When ScWN3 (R3c) is calculated with r2SCAN meta-GGA, the scandium phonon band centre is 240 1/cm, the tungsten phonon band centre is 172 1/cm and the nitrogen phonon band centre is 520 1/cm. We ran r2SCAN with spin–orbit coupling on positive charge carriers (holes) in Ba3Sn2O7 (I4/mmm) and found that its Seebeck coefficient S at room temperature and doping concentration 1e+18 cm⁻³ is 756 μV K⁻¹, its Seebeck coefficient S at room temperature and doping concentration 1e+19 cm⁻³ is 558 μV K⁻¹, its Seebeck coefficient S at room temperature and doping concentration 1e+20 cm⁻³ is 360 μV K⁻¹ and its Seebeck coefficient S at room temperature and doping concentration 1e+21 cm⁻³ is 167 μV K⁻¹. We ran HSE06 with spin–orbit coupling on conduction electrons in Hg3TeSe2 (Cc) and found that its Seebeck coefficient S at T = 600 K and doping concentration 1e+18 cm⁻³ is -68 μV K⁻¹ and its Seebeck coefficient S at T = 600 K and doping concentration 1e+19 cm⁻³ is -83 μV K⁻¹. When ZrP2 (Pnma) is calculated with r2SCAN meta-GGA, the resistivity at room temperature with current parallel to a is 31 uOhm cm, the b-axis resistivity at room temperature is 34 uOhm cm and the ρ (I ∥ c) at room temperature is 81 uOhm cm. When CaInGaF6 (P312) is calculated with r2SCAN meta-GGA, the electron Fröhlich coupling constant is 6.09, the hole Fröhlich coupling constant is 10.1 and the mean LO phonon frequency ωLO is 29 meV. We ran r2SCAN+rVV10 on Y2TeSe2 (Immm) and found that its vibrational free energy at 50 K is 23 meV per atom, its vibrational free energy at 100 K is 17 meV per atom, its vibrational free energy at 200 K is -8 meV per atom, its vibrational free energy at 298 K is -44 meV per atom, its vibrational free energy at 600 K is -200 meV per atom and its vibrational free energy at 1000 K is -465 meV per atom. We ran r2SCAN meta-GGA on Ca6Cu2Sn7 (C2/m) and found that its √⟨u_a²⟩ of Sn at 298 K is 0.103 angstrom, its root-mean-square displacement of tin atoms along b at 298 K is 0.105 angstrom and its rms thermal displacement of Sn atoms parallel to c at 298 K is 0.099 angstrom. When conduction electrons in CaMgGe2O6 (C2/c) is calculated with HSE06 with spin–orbit coupling, the Seebeck coefficient S at T = 900 K and doping concentration 1e+18 cm⁻³ is -519 μV K⁻¹, the Seebeck coefficient S at T = 900 K and doping concentration 1e+19 cm⁻³ is -323 μV K⁻¹ and the Seebeck coefficient S at T = 900 K and doping concentration 1e+20 cm⁻³ is -144 μV K⁻¹. When Ca(N3)2·2H2O (P21/c) is calculated with r2SCAN+rVV10, the square root of the per-axis mean-square displacement (MSD) of Ca at 0 K is 0.052 angstrom, the square root of the per-axis mean-square displacement (MSD) of O at 0 K is 0.068 angstrom, the square root of the per-axis mean-square displacement (MSD) of N at 0 K is 0.069 angstrom and the square root of the per-axis mean-square displacement (MSD) of H at 0 K is 0.133 angstrom. We ran HSE06 with spin–orbit coupling on chalcopyrite ZnSnP2 and found that its σ/τ (undoped, 900 K) is 0.00020 ×10¹⁸ per Ω m s. When BiScO3 (C2/c) (600 K) is calculated with r2SCAN meta-GGA, the κ_lat is 1.5 W/mK, the isotopically pure lattice thermal conductivity is 1.5 W/mK, the κph with boundary scattering for 100 nm grains is 1.4 W/mK, the lattice component of thermal diffusivity is 0.54 mm²/s, the isochoric volumetric heat capacity is 2.84 MJ/(m³ K) and the heat-capacity-weighted relative anharmonic linewidth (% of phonon frequency) is 6.9. We ran r2SCAN with spin–orbit coupling on conduction electrons in MgCd2S3 (Imm2) and found that its Seebeck coefficient S at room temperature and doping concentration 1e+18 cm⁻³ is -297 μV K⁻¹, its Seebeck coefficient S at room temperature and doping concentration 1e+19 cm⁻³ is -124 μV K⁻¹ and its Seebeck coefficient S at room temperature and doping concentration 1e+20 cm⁻³ is -33 μV K⁻¹. When Ba3AlO4F (Pnma) is calculated with r2SCAN meta-GGA, the static dielectric constant κ is 15.7. We ran r2SCAN meta-GGA on GdLu7O12 (I212121) (600 K) and found that its 50% quantile of the κL-weighted phonon frequency distribution for a 100 nm grain size is 58 1/cm and its 90% quantile of the κL-weighted phonon frequency distribution for a 100 nm grain size is 140 1/cm. We ran r2SCAN meta-GGA on 4H-SnS2 (P63mc) (remark: signs depend on the cell's orientation) and found that its second-order nonlinear coefficient d31 is -8.67 pm/V and its second-order nonlinear coefficient d33 is -4.99 pm/V. When YAl2N3 (Cmc21) is calculated with r2SCAN meta-GGA, the max. longitudinal piezo coefficient e is 1.65 C m⁻², the maximum d33 over all directions is 8.8 pC/N, the maximum shear piezoelectric coefficient d is 11.7 pC/N, the magnitude of dh is 0.1 pC/N, the effective g33 along the optimum direction is 53.0 mV m/N and the maximum thickness-mode electromechanical coupling coefficient k_t² is 6.0 %.